Task: estimate the GAM result for Zn-site B (site 2 of 2) in cadmium zinc telluride (CdZn$_2$Te$_3$) (C222$_1$) (on 1 of 8 sublattice sites) (remark: doubtful).
Answer: net spin moment of the cell 0.108 μB and largest spin moment on one atom 0.020 μB

Task: estimate the r2SCAN result for Al-site Zn in delafossite copper aluminum dioxide (R$\bar{3}$m) (on 1 of 7 sublattice sites).
Answer: net spin moment of the cell 1 μB and largest spin moment on one atom 0.137 μB

Task: estimate the GAM result for Ta-site Sb in trirutile nickel tantalate (on 1 of 8 sublattice sites).
Answer: net spin moment of the cell 8 μB and largest spin moment on one atom 1.557 μB

Q: What does vdW-DF2 give for O-site Cl (4-fold site) in CrKO$_8$S$_2$ (P$\bar{3}$) (on 1 of 24 sublattice sites)?
A: The net spin moment of the cell is 10 μB and the largest spin moment on one atom is 2.742 μB.

Task: estimate the LDA result for a neutral Mg vacancy (site 2 of 3) in Mg3CdZn2S6 (R3m) (48-atom cell) (remark: doubtful: the moment doesn't fit the electron count, so bands are partly filled on this k-mesh).
Answer: net spin moment of the cell 1.667 μB and largest spin moment on one atom 0.466 μB

Q: What does r2SCAN give for Sb substituting for S in GaSF (Pnnm) (1 in 8)?
A: The net spin moment of the cell is 1 μB and the largest spin moment on one atom is 0.345 μB.

Task: estimate the vdW-DF-C09 result for a neutral I interstitial in SrHOI (P63mc) (32-atom cell).
Answer: net spin moment of the cell 1 μB and largest spin moment on one atom 0.363 μB

Q: What does PBEsol give for neutral interstitial N in strontium magnesium nitride (SrMg$_2$N$_2$) (P4mm) (30-atom supercell)?
A: The net spin moment of the cell is 1 μB and the largest spin moment on one atom is 0.263 μB.

Task: estimate the r2SCAN result for Pu substituting for U in UH2O4 (Cmce) (1 in 8).
Answer: net spin moment of the cell 2 μB and largest spin moment on one atom 2.260 μB

Q: What does r2SCAN give for Mn substituting for Nb (site 1 of 2) in Nb3Ni5Sb5 (C2) (1 in 6) (remark: doubtful: the moment doesn't fit the electron count, so bands are partly filled on this k-mesh)?
A: The net spin moment of the cell is 2.113 μB and the largest spin moment on one atom is 3.825 μB.

Q: What does r2SCAN give for Si-site Ga in Ge$_3$N$_8$Si$_2$Sn (R$\bar{3}$m) (on 1 of 4 sublattice sites)?
A: The net spin moment of the cell is 0.993 μB and the largest spin moment on one atom is 0.123 μB.

Task: estimate the r2SCAN result for Mo-site W (site 1 of 2) in α-nickel(II) molybdate (C2/m) (x_W = 12.5%).
Answer: net spin moment of the cell 16 μB and largest spin moment on one atom 1.662 μB

Q: What does r2SCAN give for Zn-site Fe in chalcopyrite zinc tin diarsenide (I$\bar{4}$2d) (on 1 of 8 sublattice sites)?
A: The net spin moment of the cell is 4 μB and the largest spin moment on one atom is 3.276 μB.

Q: What does r2SCAN give for a neutral Zn-site vacancy in copper zinc fluoride (CuZnF$_5$) (C2/c) (28-atom supercell) (remark: not the ground state)?
A: The net spin moment of the cell is 6 μB and the largest spin moment on one atom is 1.116 μB.

Task: estimate the r²SCAN+rVV10 result for neutral interstitial F in lithium thallium iron fluoride (LiTl$_2$FeF$_6$) (Fm$\bar{3}$m) (30-atom supercell).
Answer: net spin moment of the cell 16 μB and largest spin moment on one atom 4.145 μB

Task: estimate the r²SCAN+D3(BJ) result for neutral interstitial Ca in calcium zirconium selenide (Ca$_6$ZrSe$_8$) (Fm$\bar{3}$m) (30-atom supercell) (remark: doubtful: the moment doesn't fit the electron count, so bands are partly filled on this k-mesh).
Answer: net spin moment of the cell 1.768 μB and largest spin moment on one atom 0.692 μB

Task: estimate the WC result for Se-site Fe in strontium selenite (SrSeO$_3$) (Pnma) (on 1 of 8 sublattice sites).
Answer: net spin moment of the cell 4 μB and largest spin moment on one atom 3.002 μB

Task: estimate the SOGGA11 result for Ni-site Pt (site 2 of 3) in barium nickel oxide (Ba$_6$Ni$_5$O$_{15}$) (R32) (on 1 of 5 sublattice sites).
Answer: net spin moment of the cell 2 μB and largest spin moment on one atom 1.495 μB

Q: What does PBEsol+U give for a neutral La vacancy in La2ScFeO6 (P-1) (30-atom cell) (remark: not the ground state)?
A: The net spin moment of the cell is 12 μB and the largest spin moment on one atom is 4.112 μB.

Q: What does PBEsol give for Cd_{Tl} in AgCl₆Na₂Tl (R3) (1/4 substitution) (remark: doubtful)?
A: The net spin moment of the cell is 0.235 μB and the largest spin moment on one atom is 0.031 μB.

Task: estimate the PBEsol+SOC result for Si-site Mn in CdI2-type silicon(IV) sulfide (P$\bar{3}$m1) (on 1 of 9 sublattice sites).
Answer: net spin moment of the cell 3 μB, largest spin moment on one atom 2.830 μB and largest orbital moment on one atom, in size 0.006 μB

Task: estimate the BEEF-vdW result for Se-site Sb (site 2 of 2) in Cd$_2$Mg$_2$Se$_3$Te (C2) (on 1 of 12 sublattice sites) (remark: doubtful).
Answer: net spin moment of the cell 0.334 μB and largest spin moment on one atom 0.078 μB

Q: What does PBEsol give for neutral interstitial O in monoclinic La$_2$MnNiO$_6$ (40-atom supercell)?
A: The net spin moment of the cell is 20 μB and the largest spin moment on one atom is 2.646 μB.

Task: estimate the vdW-DF-cx+U result for N substituting for O in AmO2 (Fm-3m) (1 in 16).
Answer: net spin moment of the cell 39 μB and largest spin moment on one atom 5.652 μB